Q: What does r2SCAN+rVV10 give for monoclinic nickel phosphorus triselenide (#12) (T = 600 K)?
A: The a-axis lattice thermal conductivity is 5.4 W m-1 K-1, the lattice contribution to the b-axis thermal conductivity is 5.0 W m-1 K-1 and the lattice thermal conductivity κl in the c direction is 1.2 W m-1 K-1.

Task: estimate the r2SCAN+rVV10 result for Ba4SrS5 (Immm) (at 600 K).
Answer: κL 2.4 W m-1 K-1, κL (isotopically pure) 2.4 W m-1 K-1, κ_lat (grain size 100 nm) 1.6 W m-1 K-1, lattice thermal diffusivity (D_lat) 1.9 mm²/s, constant-volume heat capacity 1.30 MJ/(m³ K) and anharmonic linewidth/frequency (heat-capacity-weighted, %) 5.7